## Cu$_{3}$AsS$_{4}$ in P$\bar{4}$3m, #215, Pd$_\text{As}$, 1 in 4
rev-vdW-DF2 results
remark: doubtful: it includes the strain energy of another functional's geometry
substitution energy: -0.02 eV